We ran HSE06 hybrid DFT on ordered Ti2Sn0.5Si0.5C [P-6m2] (-0.5% axial strain in the [11-20] direction) and found that its theoretical band gap is 0.00 eV.
We ran r2SCAN meta-GGA on La4ZnAg5 [Amm2] and found that its θD from elastic constants is 164.7 K.
When orthorhombic iron disilicide (under 6 GPa) is calculated with M08-SO, the theoretical band gap is 3.85 eV. As measured, FeSi2 (β, Cmce) at ambient pressure has a band gap of 0.85 eV (direct).
We ran AK13 on AgCl3Na2 [P-3m1] (remark: doubtful) and found that its hole conductivity effective mass (directional harmonic mean) is 4.511 m₀.